- P-doped Σ13 (431)[-111] symmetric tilt grain boundary in fcc Cu, solute concentration at the boundary of 1 atom/0.98 nm²: PBEsol (remark: the same calculation in r2SCAN missed its lab check) segregation energy from a substitutional site in bulk Cu (negative if bound) (most stable site) -0.83 eV